Computed values

| crystal | space group | case | method | vacuum work function [eV] |
|---|---|---|---|---|
| B2 RuGa(110) surface | - | - | r²SCAN+rVV10 | 4.81 |
| Sr2Pd2Sb | C2/c | (100) surface | r²SCAN+rVV10 | 2.48 |